First-principles data

r2SCAN+rVV10 predicts that intermetallic Sc$_5$Pb$_3$ [#193] (remark: the magnetic order is undecided) has a largest atomic moment of 0.06 μB, a magnetisation of 0.03 T, a size of the spin polarisation at Fermi level of 6 % and a lead of parallel spins over the best other order of 0.0 meV per magnetic atom.
r2SCAN gives Ni2AlO4 [Fd-3m] (remark: the magnetic order is undecided) a largest atomic moment of 1.34 μB, a magnetisation of 0.53 T, a size of the spin polarisation at Fermi level of 100 % and a lead of parallel spins over the best other order of 3 meV per magnetic atom.
r2SCAN+rVV10 gives KV$_2$Te$_3$ (potassium vanadium telluride) [#166] (remark: the magnetic order is undecided) a largest atomic moment of 2.43 μB, a magnetisation of 0.35 T, a size of the spin polarisation at Fermi level of 100 % and a lead of parallel spins over the best other order of 3 meV per magnetic atom.
r2SCAN+U predicts that ScV$_2$O$_6$ (scandium vanadium oxide) [#7] has a largest atomic moment of 0.69 μB, a magnetisation of 0.12 T and a lead of parallel spins over the best other order of 1 meV per magnetic atom.